Simulation summary

When Sr3O(OH)4 [R-3m] is calculated with vdW-DF-cx, the density is 3.63 g/cm³ and the energy above the lowest-energy combination of other phases is 23 meV atom⁻¹. We ran r²SCAN+rVV10 on the (01-12) surface of HgZnO2 [R-3m] and found that its specific surface energy is 0.6 J/m^2. When HfO2: polar orthorhombic HfO2 with 1 N added and 3 O removed, in charge state −1, structure 4487e0 is calculated with our DFT code (PBEsol), the energy relative to the initial configuration is -0.03 eV. When a MgPtAu(311) slab [Cmmm] is calculated with r2SCAN meta-GGA, the specific surface energy is 1.2 J/m^2. When an iridium diboride(114) slab [I4/mmm] is calculated with r²SCAN+rVV10, the workfunction is 4.3 eV. When H in Cu with 1000 ppm Sc at 425 °C is calculated with VASP (PBEsol), the Em is 0.410 eV, the trap binding energy is 0.0670 eV, the log10 of the apparent diffusivity in m²/s is -9.220 and the log10 of the permeability P in mol m^-1 s^-1 Pa^-0.5 is -11.78. When TiPt8 [I4/mmm] is calculated with r2SCAN meta-GGA, the formation energy is -0.5 eV per atom. When TlLaF4 [P4/mmm] is calculated with r2SCAN meta-GGA, the formation energy is -3.6 eV per atom. We ran r²SCAN+rVV10 on Tl₂CdCl₄ [Cmce] and found that its net magnetic moment μ is 0.0 μB per atom. When LaRu₂Al₃ [P6/mmm] is calculated with r2SCAN meta-GGA (remark: the magnetic order is undecided), the net magnetic moment μ is 0.1 μB per atom. When PdPBr [Cmcm] is calculated with r2SCAN meta-GGA, the formation energy is -0.5 eV per atom. We ran r²SCAN+rVV10 on a CsHf₃H₄Te₂(001) slab [P4/mmm] and found that its workfunction is 2.2 eV.